Crystal; Case; Theory; Distance from the V atom to its nearest neighbour, O (charge +1) [Å]; Displacement of the V atom from the lattice site (charge +1) [Å]; Distance from the V atom to its nearest neighbour, O (charge 0) [Å]; Displacement of the V atom from the lattice site (charge 0) [Å]; Distance from the V atom to its nearest neighbour, O (charge -1) [Å]; Displacement of the V atom from the lattice site (charge -1) [Å]
sinoite (disilicon dinitride oxide); silicon-site vanadium; hybrid DFT (HSE06); 1.71; 0.03; 1.75; 0.10; 1.80; 0.18